Simulation summary

With PBEsol, we obtain for Ta2Nb2C3N in P3m1 (remark: doubtful: the cell and its end members may not have kept one structure) a mixing energy relative to TaNbN2 and TaNbC2 in the P-6m2 structure of -15.03 meV/atom.